First-principles data

When tetragonal Hf₃BC₂ (#139) (8 GPa) is calculated with rev-vdW-DF2, the density of states within about 0.2 eV of the Fermi energy is 0.264 states/eV per atom.

We ran PBE on tetragonal HfZrN₂ (#123) (+2% equibiaxial strain in (001)) and found that its density of states within about 0.2 eV of the Fermi energy is 0.323 states/eV per atom, its average Fermi velocity is 9.907 10⁵ m/s, its energy relative to the unstrained structure is 17.58 meV per atom and its average of the two in-plane principal stresses (tension taken as positive) is 11.12 GPa.

When Ag3CuCo2Sn2 (P-4m2) is calculated with LDA, the density of states within about 0.2 eV of the Fermi energy is 0.742 states/eV per atom, the spin polarization near the Fermi level is -4.37 % and the largest single-site spin moment (m_max) is 0.211 μB.

We ran revPBE on tetragonal PdHg (#123) (lattice fixed to that of PdZn) and found that its density of states within about 0.2 eV of the Fermi energy is 0.294 states/eV per atom and its average Fermi velocity is 9.283 10⁵ m/s.

When rhombohedral V₂AlGaO₆ (#146) is calculated with PW91, the density of states within about 0.2 eV of the Fermi energy is 0.527 states/eV per atom, the spin polarization near the Fermi level is 100 % and the largest single-site spin moment (m_max) is 1.832 μB.

We ran PBEsol on orthorhombic Li₂ScTa (#25) and found that its density of states within about 0.2 eV of the Fermi energy is 0.770 states/eV per atom and its average Fermi velocity is 3.163 10⁵ m/s.

When C15 ZrZn₂ (#227) (4 GPa) is calculated with LDA, the density of states within about 0.2 eV of the Fermi energy is 1.204 states/eV per atom.

We ran PBEsol on tetragonal Cr₂O₂Se (#109) (4.5 GPa) and found that its density of states within about 0.2 eV of the Fermi energy is 0.470 states/eV per atom, its spin polarization near the Fermi level is 11.08 % and its largest single-site spin moment (m_max) is 2.002 μB.

We ran LDA on rhombohedral ZrMoCN (#160) and found that its density of states within about 0.2 eV of the Fermi energy is 0.387 states/eV per atom and its average Fermi velocity is 4.854 10⁵ m/s.

When WC-type NbN (#187) (-0.5% uniaxial deformation along [0001]) is calculated with r2SCAN, the density of states within about 0.2 eV of the Fermi energy is 0.087 states/eV per atom, the energy relative to the unstrained structure is 0.666 meV per atom and the longitudinal stress in uniaxial tension (+) or compression (−) is -3.851 GPa.

We ran PBE on rhombohedral Cu₅S₃Se₂ (#160) and found that its density of states within about 0.2 eV of the Fermi energy is 0.858 states/eV per atom.

When tetragonal VPdGe (#129) is calculated with rSCAN, the density of states within about 0.2 eV of the Fermi energy is 0.915 states/eV per atom.

When hexagonal SbTaP₂Cl₂ (#187) is calculated with r2SCAN, the density of states within about 0.2 eV of the Fermi energy is 0.563 states/eV per atom.

When orthorhombic NbOTe (#31) is calculated with RPBE, the density of states within about 0.2 eV of the Fermi energy is 0.636 states/eV per atom.

We ran LDA on hexagonal TaNbC₂ (#187) and found that its density of states within about 0.2 eV of the Fermi energy is 0.438 states/eV per atom and its average Fermi velocity is 6.049 10⁵ m/s.

When monoclinic Pd₂GeSi (#4) (lattice fixed to that of Ni₂GeSi) is calculated with PBEsol, the density of states within about 0.2 eV of the Fermi energy is 0.257 states/eV per atom.

We ran revPBE on tetragonal RuNiAl₂ (#123) (under +1.5% shear between [100] and [001]) and found that its density of states within about 0.2 eV of the Fermi energy is 0.344 states/eV per atom and its average Fermi velocity is 5.324 10⁵ m/s.

When rhombohedral LaBiFe₂O₆ (#155) is calculated with LDA, the density of states within about 0.2 eV of the Fermi energy is 0.676 states/eV per atom, the spin polarization near the Fermi level is -61.32 % and the largest single-site spin moment (m_max) is 2.414 μB.

We ran r2SCAN+rVV10 on trigonal V₂SSe₃ (#156) and found that its density of states within about 0.2 eV of the Fermi energy is 0.141 states/eV per atom, its spin polarization near the Fermi level is -33.47 % and its largest single-site spin moment (m_max) is 1.066 μB.

We ran r2SCAN on HfZrSe4 (Cmmm) (on the lattice of HfVSe4) and found that its density of states within about 0.2 eV of the Fermi energy is 0.070 states/eV per atom.

We ran revTPSS on orthorhombic TiTaWMo (#35) (+0.8% equibiaxial strain in (010)) and found that its density of states within about 0.2 eV of the Fermi energy is 1.040 states/eV per atom.

When rhombohedral CdSiAs₂ (#160) is calculated with PBE, the density of states within about 0.2 eV of the Fermi energy is 0.290 states/eV per atom.

We ran PBE on a nanosheet of NbOS and found that its density of states within about 0.2 eV of the Fermi energy is 1.193 states/eV per atom.

When trigonal Mo₆O (#162) is calculated with WC, the density of states within about 0.2 eV of the Fermi energy is 0.897 states/eV per atom.